Calculated properties

crystal; theory; remark; thermochemical threshold at 0 K [eV]
the gas-phase dissociative electron attachment e⁻ + BMeCl → BMe + Cl⁻; r2SCAN-D4//ωB97X-D3(BJ); not checked against measurements; 0.95
dissociation of an isolated GeCl₂Br molecule into GeCl₂ and Br⁻ upon capture of a free electron; PBE0-D3(BJ)//ωB97X-D3(BJ); not checked against measurements; -1.75
the gas-phase dissociative ionization e⁻ + PH2 → PH + H⁺ + 2 e⁻; PBE0-D3(BJ)//ωB97X-D3(BJ); not checked against measurements; 16.83
dissociative ionization of gas-phase SnH₂(C₂H₄) by electron impact to give SnH(C₂H₄)⁺ + H + 2e⁻; B2GP-PLYP-D3(BJ)//ωB97X-D3(BJ); not checked against measurements; 9.05
gas-phase dissociative ionization e⁻ + B(O)Me → BMe + O⁺ + 2 e⁻; CCSD(T)//ωB97X-D3(BJ); not checked against measurements; 22.64
gas-phase DEA reaction CuClBr + e⁻ → CuBr⁻ + Cl; B2GP-PLYP-D3(BJ)//ωB97X-D3(BJ); "not checked against measurements; the double hybrid and the other functionals disagree"; 0.44
the gas-phase dissociative electron attachment e⁻ + IrF2 → IrF + F⁻; PBE0-D3(BJ)//ωB97X-D3(BJ); not checked against measurements; 1.65
dissociative ionization of gas-phase BiH₂ by electron impact to give BiH⁺ + H + 2e⁻; CCSD(T)//ωB97X-D3(BJ); not checked against measurements; 10.12